Calculated properties

low-density amorphous InGaZnO4 (5.53 g/cm³), O atom (bonded to 3 In at 2.06 to 2.20 Å), defect-free quenched configuration #1
functional: LAK on r²SCAN geometries
remark: such values missed their lab check; a learned potential made the glass
C_Q(¹⁷O): -3.00 MHz

In-Ga-O in the amorphous phase (In:Ga at. ratio 1:1), O atom (bonded to 2 In and 1 Ga; 2.89 Å from the defect) at an O vacancy holding one H (charge +1; as H on metal; the missing O was bonded to 3 In; nearest metals In at 2.0 Å, In at 2.2 Å, In at 2.5 Å, Ga at 3.4 Å and In at 3.4 Å)
functional: LAK on r²SCAN geometries
remark: such values missed their lab check; a learned potential made the glass
C_Q(¹⁷O): 4.13 MHz